With DFT (PBE), we obtain for a neutral C vacancy (site 3 of 3) in rhombohedral Zr4WC5 (space group No. 166) (30-atom cell, chemical potentials of the pure elements) a defect formation energy of -0.40 eV. Calculations on a freestanding sheet of Sc3BiS2Se2Te2 with DFT (PBEsol) (remark: doubtful) yield an E_vac − E_VBM of 5.72 eV. Calculations on the neutral Ca self-interstitial in rock-salt CaTe (space group No. 225) (supercell size: 32 atoms, chemical potential limit: Te-rich) with PBE+D3 (remark: doubtful: it includes the strain energy of another functional's geometry) yield a defect formation energy of 7.03 eV. With DFT (r2SCAN), we obtain for the (010) surface of Ag2CuAl (space group Cm) (8.9 Å film) a workfunction of 4.02 eV. With WC, we obtain for monoclinic MoReS4 (space group No. 8) (remark: doubtful: it includes the strain energy of another functional's geometry) a formation enthalpy of -0.67 eV per atom. With DFT (LDA), we obtain for a (101)-oriented tetragonal LaMn2Ge2 surface (space group No. 139) (11.4 Å thin film) a density of states N(E) averaged over approximately E_F ± 0.2 eV of 0.824 states/eV per atom, a near-E_F spin polarization of -21.83 % and a largest local magnetic moment (spin contribution) of 2.853 μB. With DFT (PBEsol), we obtain for Nb substituting for Mo in MoCoSi (space group F-43m) (1 in 8) a substitutional energy of -1.28 eV. With DFT (LDA), we obtain for the (11-20) surface of Ga3AlPAs3 (space group R3m) (6.0 Å film) an E_vac − E_VBM of 5.26 eV. Calculations on a (111)-oriented antifluorite Li2Se surface (space group No. 225) (6.9 Å thin film) with DFT (LDA) yield an E_vac − E_VBM of 4.82 eV. Measurements on MgO (Fm-3m) find a band gap of 7.8 eV (magnesia). Calculations on MgO (space group Fm-3m) with DFT (LDA) yield a theoretical minimum direct energy gap of 4.526 eV. Calculations on the (100) surface of YAgTe2 (space group P-421m) (6.9 Å film) with DFT (PBEsol) yield an E_vac − E_CBM of 4.06 eV. Calculations on a Bi substitutional on Se (site 1 of 7) in trigonal WMo3SSe7 (space group No. 156) (1 out of 21) with DFT (PBE) (remark: doubtful: it includes the strain energy of another functional's geometry) yield a substitutional energy of 2.08 eV. With r2SCAN+rVV10, we obtain for a neutral Ga vacancy (site 1 of 2) in trigonal Sc3InGa2N6 (space group No. 156) (48-atom cell, chemical potentials of the pure elements) (remark: doubtful: the cell isn't fully relaxed) a defect formation energy of 6.03 eV. Calculations on a neutral Zr vacancy in AuBe5-type ZrCu5 (supercell size: 24 atoms, chemical potential limit: Zr-rich) with DFT (PBEsol) yield a defect formation energy of 3.27 eV. With LDA+U, we obtain for a F substitutional on O (site 3 of 5) in monoclinic TiO2 (space group No. 5) (1 out of 16) a M_tot per cell of 1 μB and a largest local magnetic moment (spin contribution) of 0.461 μB. Calculations on a P substitutional on Se (next to 3 W) in hexagonal NbWSe4 (space group No. 187) (1 out of 16) with GFN1-xTB (tight binding) yield a density of states N(E) averaged over approximately E_F ± 0.4 eV of 0.744 states/eV per atom. Calculations on a neutral Ga vacancy (4-fold site) in triclinic GaAlO3 (space group No. 1) (30-atom cell, chemical potentials of the pure elements) with DFT (PBEsol) yield a defect formation energy of 9.40 eV. Calculations on monoclinic Al2Ga4P2As3Sb (space group No. 8) with DFT (r2SCAN) yield a mass per unit volume of 4.481 g cm⁻³, an avg. NN distance r_NN of 2.420 angstrom, an a of 14.90 angstrom, a b-axis lattice constant of 4.002 angstrom, a c-axis lattice parameter of 9.581 angstrom and a β (conventional cell) of 105.9 degrees. Experiment gives SnS (Pnma) an electron affinity of 3.65 eV (single crystal, 300 K, XPS and IPES). Calculations on a (110)-oriented orthorhombic SnS surface (space group No. 62) (3.8 Å thin film) with DFT (PBE) yield an E_vac − E_CBM of 4.22 eV. With r2SCAN+D3(BJ), we obtain for a (110)-oriented chalcopyrite GaAlP2 surface (7.7 Å thin film) an E_vac − E_CBM of 4.20 eV. Calculations on a (110)-oriented orthorhombic Al3Sb2P surface (space group No. 36) (12.5 Å thin film) with hybrid DFT (HSE06) yield a theoretical minimum direct energy gap of 1.945 eV. Calculations on the neutral Y self-interstitial in hexagonal Y10Ge3Si3 (space group No. 189) (32-atom simulation cell) with DFT (PBEsol) yield a density of states N(E) averaged over approximately E_F ± 0.4 eV of 0.793 states/eV per atom. With PW91, we obtain for a Sb substitutional on Zn in tetragonal ZnGa2O4 (space group No. 141) (1 out of 4) (remark: doubtful: it includes the strain energy of another functional's geometry) a substitutional energy of 4.33 eV. With DFT (LDA), we obtain for a neutral Zn interstitial in ZnSiN2 (space group P3m1) (36-atom cell, from the pure elements) (remark: doubtful: it includes the strain energy of another functional's geometry) a defect formation energy of 4.70 eV. Calculations on a (0001)-oriented trigonal Pt2Ni surface (space group No. 164) (6.5 Å thin film) with DFT (PBEsol) yield an avg. NN distance r_NN of 2.572 angstrom, a height difference between the highest and lowest nuclei in the film of 4.084 angstrom and a shortest interatomic distance of 2.572 angstrom. With PET-OMat-S+D3(BJ) (machine-learned potential), we obtain for monoclinic ZrSnN2Cl2 (space group No. 12) (remark: without LO-TO splitting) a highest Γ-point phonon frequency of 662 1/cm. Calculations on Hf5ScFeSb2 (space group Amm2) with MACE-MPA-0 (machine-learned potential) yield a modulus of rigidity (Hill average) of 45.47 GPa, a Hill-averaged Young's modulus of 119.5 GPa, a highest Gamma-point phonon wavenumber of the calculated cell of 201.5 1/cm, an excess enthalpy over a mechanical mixture of P-62m Sc6FeSb2 and P-62m Hf6FeSb2 of 43.84 meV atom⁻¹, a Voigt-Reuss-Hill Poisson ratio ν_VRH of 0.314 and a v_L (polycrystal) of 3.902 km/s. With DFT (PBEsol), we obtain for a neutral interstitial N atom in hexagonal MoIr (space group No. 187) (supercell size: 36 atoms, chemical potential limit: Mo-rich) a defect formation energy of 1.36 eV. With PBE+D3, we obtain for a sheet of Sb2SSeTe (space group R3m) (1 layer) (remark: doubtful: it includes the strain energy of another functional's geometry) a formation enthalpy of -0.13 eV per atom. Calculations on rhombohedral AuGaTe2 (space group No. 160) with DFT (PBEsol) yield a formation enthalpy of -0.14 eV per atom. With PET-OMAD-S (machine-learned potential), we obtain for trigonal Sn2GeSeTe2 (space group No. 156) a modulus of rigidity (Hill average) of 20.90 GPa, a Hill-averaged Young's modulus of 52.96 GPa, an elastic constant C11 of 71.74 GPa, an elastic constant C12 of 20.01 GPa, an elastic constant C13 of 27.93 GPa and an elastic constant C33 of 49.05 GPa. With DFT (PBEsol), we obtain for a neutral In vacancy in delafossite CuInO2 (28-atom cell, chemical potentials of the pure elements) a defect formation energy of 5.57 eV.